{"formula": "NaTlF₄", "sg": "I4₁/amd", "xc": "r2SCAN+rVV10", "volume [Å³ per atom]": 13}
{"formula": "AgSn₂SbTe₄", "sg": "P4/mmm", "xc": "r2SCAN+rVV10", "volume [Å³ per atom]": 30}
{"formula": "YCo", "sg": "Pm-3m", "xc": "r²SCAN", "volume [Å³ per atom]": 19}
{"formula": "Y2Mn3O6", "sg": "P-1", "xc": "r2SCAN+U", "volume [Å³ per atom]": 14}
{"formula": "K3MoSbF5", "sg": "P-1", "xc": "r2SCAN+U", "volume [Å³ per atom]": 21}
{"formula": "NaW2O6", "sg": "Fm-3m", "xc": "r²SCAN", "volume [Å³ per atom]": 13}
{"formula": "Mn₃Ir₄", "sg": "I4/mmm", "xc": "r²SCAN", "volume [Å³ per atom]": 14}
{"formula": "CaMgAgCd", "sg": "F-43m", "xc": "r²SCAN", "volume [Å³ per atom]": 23}